Computed values

Crystal; Space group; System; Method; Remark; Electron effective mass [m₀]
monoclinic SnZn2Se3S; Cm; -; GGA-PBEsol; -; 0.12
monoclinic CoAgCs2I5Cl; Cm; -; GGA-PBEsol; -; 1.25
monoclinic GaAl3Sb4O16; C2; -; GGA-PBEsol; -; 0.27
tetragonal In2ZnS4; P-42m; -; LDA; -; 0.17
orthorhombic Mg2RaS3; Immm; -; HLE16; -; 0.55
monoclinic GaAl3Ge2O10; Cm; -; r²SCAN; -; 0.39
K2I3Br; C2/m; -; r²SCAN; doubtful; 0.91
monoclinic Bi2Sb2S3Te3; Pm; free-standing 2D crystal, 1L; HSEsol+SOC; -; 0.18
trigonal CuAcTeO6; P312; -; BEEF-vdW; -; 1.32
Ge5Si; P21; -; GAM; -; 0.14
triclinic NbTaGa2Sr2O10; P-1; -; mBJ; doubtful; 1.46
HfSe2; Pca21; -; GGA-PBEsol; -; 0.57